With DFT (r2SCAN), we obtain for Li2AuF5 (space group C2/m) a computed minimum direct energy gap of 2.27 eV.
Calculations on cubic RbAgF3 (space group #221) with DFT (r2SCAN) yield a crystallographic density D_x of 5.05 g cm⁻³, an energy above the convex hull of competing phases of -31 meV/atom, a cohesive energy of 3.32 eV/atom and a DOS at E_F of 0.28 per eV per atom.
Calculations on RbLaTi2O6 (space group Amm2) with DFT (PBEsol) yield a net spin moment of 0.00 μB per atom.
With DFT (r2SCAN), we obtain for orthorhombic YPdSi (space group #59) a cell volume per atom of 18.7 Å³ per atom.
With r2SCAN+rVV10, we obtain for orthorhombic Ca(OH)2 (space group #43) a crystallographic density D_x of 2.42 g cm⁻³, an energy above the convex hull of competing phases of 56 meV/atom and a cohesive energy of 4.51 eV/atom. In experiments on Ca(OH)2 (P-3m1), the cohesive energy is 2097.9 kJ/mol (298 K, standard enthalpy of atomisation). In experiments on Ca(OH)2 (hexagonal, P-3m1), the density is 2.24 g/cm³ (298 K).
With DFT (PBE), we obtain for hexagonal Ti3B2S2 (space group #187) a formation energy per atom of -1.28 eV/atom.
With PBEsol+DMFT at 600 K with a fixed double counting, paramagnetic, we obtain for cubic VCrRh6 (space group #225) (double counting: fixed, kelvin: 600) a DMFT bandgap E_g in the PM phase of 0.0 eV, a DMFT mass enhancement of 2.2, a DMFT Sommerfeld coefficient C_el/T per formula unit of 47.5 mJ/(mol K²), a long-time local moment from DMFT of 1.9 μB and a DMFT instantaneous local magnetic moment of 2.76 μB.
Calculations on orthorhombic Ag3I2Br (space group #71) with r2SCAN+rVV10 yield a crystallographic density D_x of 6.87 g cm⁻³, an energy above the convex hull of competing phases of 10 meV/atom and a cohesive energy of 2.63 eV/atom.
With r2SCAN+rVV10, we obtain for rhombohedral Ba3Ir2O9 (space group #166) a largest local moment of 0.91 μB, a μ_0M of 0.00 T and an E(lowest non-FM order) − E(FM) of -148.4 meV per magnetic atom.
With DFT (r2SCAN), we obtain for triclinic ordered K0.5Na0.5BS2 (space group #2) a formation energy per atom of -0.89 eV/atom.
With DFT (r2SCAN), we obtain for triclinic LiVOF4 (space group #2) a formation energy per atom of -2.92 eV/atom.
Calculations on brannerite-type MnV2O6 (space group C2/m) (gap: HSE06, wavelength: 589, thickness: 500) with r2SCAN+U with independent particles and HSE06's gap, where absorption reaches 1 per μm (remark: by direct transitions alone, 0.17 eV above the indirect gap) yield a photon energy at which the absorption coefficient reaches 1 μm⁻¹ of 2.36 eV.
With r2SCAN+rVV10, we obtain for tetragonal KAs(N3) (space group #111) a cell volume per atom of 20.8 Å³ per atom.
With a learned potential, on a structure that the potential relaxed and DFT didn't, we obtain for orthorhombic CoFeGaO4 (space group #36) a mean atomic volume of the structure optimised with a machine-learned potential and not with DFT of 10.53 Å³ per atom, an E_f (MLIP energy and geometry, not DFT-relaxed) of -1.774 eV/atom and a machine-learned force field energy above the hull of competing phases (MLFF-optimised geometry, not optimised by DFT) of 61 meV/atom.
With hybrid DFT (HSE06), we obtain for Na2CuAs (space group Cmcm) a computed minimum direct energy gap of 1.37 eV, a crystallographic density D_x of 3.62 g cm⁻³ and an energy above the convex hull of competing phases of -36 meV/atom.
Calculations on TlAuS2 (space group P4/mbm) with r2SCAN+rVV10 yield a formation energy per atom of -0.23 eV/atom.